According to r²SCAN on HSE06 geometries, Ta at the Hf position in o-HfO2 (Pca21) (charge -2, spin 1/2, about C1 symmetry, nucleus: O with 2 Hf at 2.03 to 2.10 Å and 1 Ta at 2.08 Å, 2.08 Å from the atom with the most spin) (remark: this charge is never the stable one; the electron may be partly the host's own; in a test radical the isotropic part was over 25% off the all-electron value) has an isotropic ¹⁷O hyperfine constant A_iso of -4.88 MHz and an axial component of the ¹⁷O hyperfine tensor, (A∥ − A_iso)/2 of -5.02 MHz.